Crystal, Theory, Remark, 300 K min. thermal conductivity (Cahill-Pohl) [W m-1 K-1], Cahill minimum lattice thermal conductivity κ_min at high temperature [W m-1 K-1], Longitudinal elastic wave speed [km/s], Shear-wave velocity VS [km/s]
a-Ti-Zr-Te-O (cation ratio Ti:Zr:Te = 35:6:59), r2SCAN+rVV10, a learned potential made the glass, 0.73, 0.78, 3.87, 2.19
"amorphous indium germanium tin zinc oxide (Ge/(In+Ge+Sn+Zn) = 0.22, Sn/(In+Ge+Sn+Zn) = 0.19, Zn/(In+Ge+Sn+Zn) = 0.13)", r2SCAN+rVV10, a learned potential made the glass, 0.92, 1.0, 4.94, 2.51
"amorphous silicon aluminum lanthanum oxide (Al/(Si+Al+La) = 0.33, La/(Si+Al+La) = 0.3)", r2SCAN+rVV10, a learned potential made the glass, 0.94, 1.1, 5.26, 2.82
amorphous Y37Si33Al30 oxynitride with 15% N, r2SCAN+rVV10, a learned potential made the glass, 1.1, 1.4, 6.36, 3.41
amorphous Si56N44 at 2.637 g/cm³, r2SCAN+rVV10, a learned potential made the glass, 1.4, 1.9, 9.04, 5.35
amorphous tantalum silicon oxide (Si/(Ta+Si) = 0.3), r2SCAN+rVV10, a learned potential made the glass, 0.81, 0.87, 4.30, 2.45
"amorphous lanthanum hafnium strontium oxide (Hf/(La+Hf+Sr) = 0.28, Sr/(La+Hf+Sr) = 0.28)", r2SCAN+rVV10, a learned potential made the glass, 0.70, 0.76, 4.29, 2.21
amorphous Ti43Nb36Ta21 oxide, r2SCAN+rVV10, a learned potential made the glass, 0.97, 1.1, 5.16, 2.81
"amorphous hafnium lanthanum silicon oxide (La/(Hf+La+Si) = 0.17, Si/(Hf+La+Si) = 0.09)", r2SCAN+rVV10, a learned potential made the glass, 0.88, 0.98, 4.81, 2.46
amorphous tantalum tellurium oxide (Te/(Ta+Te) = 0.49), r2SCAN+rVV10, a learned potential made the glass, 0.66, 0.69, 3.49, 2.01
amorphous Nb73Ge27 oxide, r2SCAN+rVV10, a learned potential made the glass, 0.73, 0.78, 4.08, 2.38
amorphous C80B15Si5 at 2.049 g/cm³, r2SCAN+rVV10, a learned potential made the glass, 1.7, 2.8, 11.1, 6.37
"a-Ge-Se-Sb (32 at.% Se and 25 at.% Sb, balance Ge)", r2SCAN+rVV10, a learned potential made the glass; its conductivities tend to be high, 0.38, 0.39, 3.01, 1.70
"a-Se-As-Te (39 at.% As and 13 at.% Te, balance Se)", r2SCAN+rVV10, a learned potential made the glass; its conductivities tend to be high, 0.25, 0.26, 2.17, 1.14
amorphous Sn11Te89, r2SCAN+rVV10, a learned potential made the glass; its conductivities tend to be high, 0.24, 0.24, 2.25, 1.21
amorphous zirconium aluminum oxide (Al/(Zr+Al) = 0.34), r2SCAN+rVV10, a learned potential made the glass, 1.2, 1.4, 6.35, 3.31
amorphous B59N30H11 at 1.821 g/cm³, r2SCAN+rVV10, a learned potential made the glass, 1.6, 2.5, 9.28, 5.55
"a-C:H (28 at.% H, ρ = 2.044 g/cm³)", r2SCAN+rVV10, a learned potential made the glass, 1.9, 3.4, 10.7, 6.01
"amorphous hafnium lanthanum aluminum titanium oxide (La/(Hf+La+Al+Ti) = 0.24, Al/(Hf+La+Al+Ti) = 0.11, Ti/(Hf+La+Al+Ti) = 0.11)", r2SCAN+rVV10, a learned potential made the glass, 0.87, 0.96, 4.79, 2.40
"amorphous silicon phosphorus titanium oxide (P/(Si+P+Ti) = 0.3, Ti/(Si+P+Ti) = 0.16)", r2SCAN+rVV10, a learned potential made the glass, 0.98, 1.1, 5.24, 3.17
"a-Si0.38B0.12C0.5:H (8 at.% H, ρ = 2.698 g/cm³)", r2SCAN+rVV10, a learned potential made the glass, 1.7, 2.8, 10.8, 6.67
a-ITZO (In:Zn:Sn = 49:26:25), r2SCAN+rVV10, a learned potential made the glass, 0.90, 1.0, 4.99, 2.46
a-SiB0.186C0.243 (ρ = 2.531 g/cm³), r2SCAN+rVV10, a learned potential made the glass, 1.3, 1.7, 8.61, 5.02
amorphous Si90Zr10 oxide, r2SCAN+rVV10, a learned potential made the glass; the cells have voids, 0.99, 1.1, 5.51, 3.38
a-ITZO (In:Zn:Sn = 61:30:9), r2SCAN+rVV10, a learned potential made the glass, 0.89, 0.99, 4.94, 2.44
"amorphous zinc indium tin gallium oxide (In/(Zn+In+Sn+Ga) = 0.22, Sn/(Zn+In+Sn+Ga) = 0.19, Ga/(Zn+In+Sn+Ga) = 0.05)", r2SCAN+rVV10, a learned potential made the glass, 0.93, 1.0, 5.11, 2.53
"a-Te-As-Se-Ge (28 at.% As, 22 at.% Se and 21 at.% Ge, balance Te)", r2SCAN+rVV10, a learned potential made the glass; its conductivities tend to be high, 0.27, 0.28, 2.33, 1.27
amorphous silicon calcium oxide (Ca/(Si+Ca) = 0.39), r2SCAN+rVV10, a learned potential made the glass, 1.0, 1.2, 5.80, 3.14
"a-B0.385C0.615:H (9 at.% H, ρ = 2.450 g/cm³)", r2SCAN+rVV10, a learned potential made the glass, 1.9, 4.2, 13.0, 7.63
"a-Ge-Se-In-Te (27 at.% Se, 13 at.% In and 12 at.% Te, balance Ge)", r2SCAN+rVV10, a learned potential made the glass; its conductivities tend to be high, 0.41, 0.42, 3.21, 1.77
amorphous Si92Zr8 oxynitride with 84% N, r2SCAN+rVV10, a learned potential made the glass, 1.5, 2.1, 9.01, 5.13
"amorphous aluminum silicon yttrium oxide (Si/(Al+Si+Y) = 0.3, Y/(Al+Si+Y) = 0.2)", r2SCAN+rVV10, a learned potential made the glass, 1.1, 1.4, 6.28, 3.46